* Mn5Co (Amm2): v2-sregTM density of states within about 0.2 eV of the Fermi energy 1.260 states/eV per atom
* cubic K₃MoS₄ (I-43m, no. 217): GGA-PBEsol density of states within about 0.2 eV of the Fermi energy 0.573 states/eV per atom, spin polarization near the Fermi level 50.54 %, largest local magnetic moment (spin contribution) 0.483 μB
* cubic V₂WFe (Fm-3m, no. 225): OFR2 density of states within about 0.2 eV of the Fermi energy 0.489 states/eV per atom
* cubic V₆NiPd (Pm-3, no. 200): AM05 density of states within about 0.2 eV of the Fermi energy 1.535 states/eV per atom
* tetragonal CrIr₂Zn (P4/mmm, no. 123): LDA (VWN) density of states within about 0.2 eV of the Fermi energy 0.677 states/eV per atom, mean Fermi speed 4.902 10⁵ m/s
* monoclinic CuIrBr₆ (C2/m, no. 12), on the lattice of CuIrCl6: rev-vdW-DF2 density of states within about 0.2 eV of the Fermi energy 0.774 states/eV per atom
* cubic Hf₃NbN (Pm-3m, no. 221): WC density of states within about 0.2 eV of the Fermi energy 0.551 states/eV per atom, Hill shear modulus 94.17 GPa, Young's modulus (Voigt–Reuss–Hill average) 239.9 GPa, stiffness matrix element C11 280.5 GPa, stiffness matrix element C12 124.6 GPa, stiffness matrix element C44 106.8 GPa
* orthorhombic Au₂GaSn₂ (Cmc2₁, no. 36), +2.4% uniaxial strain along [010]: optB88-vdW density of states within about 0.2 eV of the Fermi energy 0.263 states/eV per atom
* tetragonal MgTaCoAu (P4mm, no. 99): r2SCAN+rVV10 density of states within about 0.2 eV of the Fermi energy 0.769 states/eV per atom, mean Fermi speed 3.339 10⁵ m/s
* cubic TbTe (terbium monotelluride) (Fm-3m, no. 225), -2% biaxial strain in the (110) plane: GGA-PBEsol (remark: doubtful: the cells may be in different spin or electronic states, so their differences needn't come from the stated change) density of states within about 0.2 eV of the Fermi energy 3.659 states/eV per atom, mean Fermi speed 0.883 10⁵ m/s, spin polarization near the Fermi level -89.51 %, largest local magnetic moment (spin contribution) 5.520 μB, E(ε) − E(0) -7.062 meV per atom
* tetragonal Ta₄Zr (I4/m, no. 87): WC density of states within about 0.2 eV of the Fermi energy 1.429 states/eV per atom
* tetragonal Sr₂Pd₄ZnPb₃ (P-4m2, no. 115): OFR2 density of states within about 0.2 eV of the Fermi energy 0.503 states/eV per atom